r²SCAN run on Cs2PuO3 (Cmc21) finished: volume = 23.9 Å³ per atom
r²SCAN+rVV10 run on Tl3La2TbS6 (C2/m) finished: nearest neighbours (Tb–S) = 2.77 Å, nearest neighbours (La–S) = 2.88 Å, nearest neighbours (Tl–S) = 3.21 Å
r²SCAN+rVV10 run on HfGeSe4 (Cmc2_1) finished: volume = 24.3 Å³ per atom
r²SCAN run on Sr6PdPt (R-3) finished: electrons per atom (filled shells, Pd 4d) = 9.8, band centre from the Fermi level (filled shells, Pd 4d) = -2.89 eV, electrons per atom (filled shells, Pt 5d) = 9.6, band centre from the Fermi level (filled shells, Pt 5d) = -3.01 eV
r²SCAN run on Li4Tl3Pb (I4/mmm) finished: unscreened plasma energy of free electrons = 7.37 eV, least unscreened plasma energy over polarisations = 6.87 eV, lowest plasmon = 10.68 eV, plasmonic quality −ε1/ε2 at 633 nm = 5.7, sunlight absorbed by an opaque piece = 8 %, daylight through a 10 nm film = 37 %
r²SCAN run on Gd3MgPdCd2Ga2 (Amm2) finished: mean Bader charge (Gd) = 1.42 e, mean Bader charge (Mg) = 1.42 e, mean Bader charge (Pd) = -1.63 e, mean Bader charge (Cd) = -0.42 e, mean Bader charge (Ga) = -1.60 e
r²SCAN+rVV10 run on Ga2Te2S (Imm2) finished: field gradient Vzz (S) = -14.3 ×10²¹ V/m², field gradient's asymmetry (S) = 0.63, quadrupole coupling size (S) = 24.0 MHz, highest NQR line (S) = 12.8 MHz
r²SCAN+rVV10 run on Rb2TcI4Cl2 (C2/m) finished: largest spin moment within a sphere = 2.08 μB
r²SCAN+U run on Rb2Co(H2P2O7)2·2H2O (P-1) finished: other spins edge below the valence band top = 0.57 eV, other spins edge above the conduction band bottom = 0.87 eV
r²SCAN+rVV10 run on RbAlBr6 (P1) finished: quadrupole coupling size (Al) = 1.24 MHz, highest NQR line (Al) = 0.363 MHz
r²SCAN run on Ru2Zn6Ge (C2/m) finished: volume = 13.8 Å³ per atom
r²SCAN run on CaNiGa3Ge (I4mm) finished: reflectance (450 nm) = 61 %, reflectance (550 nm) = 65 %, reflectance (633 nm) = 60 %, reflectance (650 nm) = 59 %